First-principles data

Compound	Symmetry	Theory	Remark	Hole effective mass (harmonic mean over directions) [m_e]
SnPb4SeTe4	R3m	PBEsol	doubtful	0.095